crystal & symmetry & theory & average electron effective mass [m0] \\
\hline
cubic Ba$_2$LaAsO$_6$ & No. 225 & WC & 0.48 \\